DFT results

At the PET-OMAD-S (machine-learned potential) level, Ta substituting for Ir in IrO2 (space group P42/mnm) (1 in 8) shows a substitutional energy of -5.9 eV.
At the DFT-PBEsol level, Sb substituting for S (site 3 of 4) in HgZn3S4 (space group Pm) (under +2% of biaxial strain in the (010) plane ({11-20} on the underlying hexagonal axes), 1 in 16) shows a substitutional energy of 2.8 eV.
According to DFT-PBE, the Sn_Al defect in Al2Cu (space group P-3m1) (1/18 substitution) (remark: doubtful: it includes the strain energy of another functional's geometry) has a substitutional energy of 0.9 eV.
According to rVV10, the As_S defect (next to 3 Hf) in HfTiS2Se2 (space group P3m1) (1/8 substitution) has a substitutional energy of 2.5 eV.
According to PET-OMAD-S (machine-learned potential), the Y_Hf defect in HfTaS3Se (space group P3m1) (1/4 substitution) (remark: doubtful: it includes the strain energy of another functional's geometry) has a substitutional energy of 0.3 eV.
At the DFT-PBEsol level, the C_N defect (site 1 of 4) in α-trisilicon tetranitride (1/16 substitution) shows a substitutional energy of 3.9 eV.
According to DFT-PBE, the Al_Si defect (site 2 of 2) in 4H-carborundum (1/16 substitution) has a substitutional energy of 1.6 eV.
According to DFT-PBEsol, the Y_La defect (6-fold site) in La3Ag4Sn4 (space group C2/m) (1/9 substitution) has a substitutional energy of 0.3 eV.
According to DFT-PBE, the O_N defect (next to 2 Mo and 4 W) in ordered W0.5Mo0.5N (space group Pmm2) (1/16 substitution) (remark: doubtful: it includes the strain energy of another functional's geometry) has a substitutional energy of -0.1 eV.
At the DFT-PBE level, the Au_Cd defect in CdIn2Se4 (cadmium indium selenide) (space group P-42m) (1/4 substitution) (remark: doubtful: it includes the strain energy of another functional's geometry) shows a substitutional energy of 2.0 eV.
According to DFT-PBEsol, the Ir_Pt defect in pyrite-type platinum diarsenide (1/8 substitution) (remark: doubtful) has a substitutional energy of 0.5 eV.
At the DFT-r2SCAN level, the Hg_Al defect (site 2 of 2) in D022 zirconium trialuminide (1/27 substitution) (remark: doubtful: it includes the strain energy of another functional's geometry) shows a substitutional energy of 1.0 eV.
According to DFT-PBEsol, the Pb_In defect in CuPt-type In0.5Al0.5P (1/7 substitution) (remark: doubtful: it includes the strain energy of another functional's geometry) has a substitutional energy of 1.7 eV.
According to DFT-PBE, C substituting for N in cubic Hf3N4 (space group I-43d) (1 in 16) has a substitutional energy of 3.2 eV.
At the DFT (LDA) level, As substituting for C (site 4 of 4) in SnSi5C4Ge2 (space group P3m1) (1 in 12) (remark: doubtful: it includes the strain energy of another functional's geometry) shows a substitutional energy of 0.2 eV.
At the DFT-PBE level, Bi substituting for W in TaWMoN3 (space group R3) (under +0.75% of biaxial strain in the (0001) plane, 1 in 4) shows a substitutional energy of 3.8 eV.
At the PET-OMat-S (machine-learned potential) level, the Al_Zn defect in defect chalcopyrite zinc gallium sulfide (1/5 substitution) shows a substitutional energy of -0.5 eV.
According to DFT-PBEsol, the La_Sr defect in SrF2 (strontium difluoride) (space group I4/mmm) (1-in-8 doping, with -2.25% equibiaxial strain parallel to (001)) has a substitutional energy of 2.0 eV.
At the PET-OMat-S (machine-learned potential) level, the Nb_Ti defect in ordered Hf0.5Ti0.5O2 (space group I-4m2) (1-in-5 doping, with -1.6% equibiaxial strain parallel to (001)) shows a substitutional energy of 1.7 eV.
According to MACE-MPA-0 (machine-learned potential), Br substituting for S (site 1 of 2) in Hg2SSe (space group P3m1) (1 in 8) has a substitutional energy of -0.6 eV.
According to DFT (LDA), the Sn_N defect in zinc-blende gallium mononitride (space group F-43m) (1/27 substitution) (remark: doubtful: it includes the strain energy of another functional's geometry) has a substitutional energy of 9.0 eV.
At the DFT-r2SCAN level, the Ti_V defect (site 2 of 2) in a sheet of V2MoO8 (1/6 substitution) (remark: doubtful: it includes the strain energy of another functional's geometry) shows a substitutional energy of 0.8 eV.
At the MACE-MPA-0 (machine-learned potential) level, the Sb_Zn defect (site 4 of 4) in BeZn4SeTe4 (space group Cm) (1/12 substitution) shows a substitutional energy of 2.4 eV.
According to r2SCAN+rVV10, the Mn_W defect in WNb2 (space group P-3m1) (+1% equibiaxial strain in (0001) ∥ cubic {111}, replacing 1 in every 9) has a substitutional energy of 0.7 eV.